DFT results

| crystal | symmetry | theory | result |
|---|---|---|---|
| C10H8N4O3S | P21, No. 4 | DFT-HSE06 | computed minimum direct band gap 4.39 eV; computed SOC-corrected band gap 4.25 eV |
| FeP3O9 | P-1, No. 2 | r²SCAN+U | magnetic moment 0.0 Bohr magnetons per atom |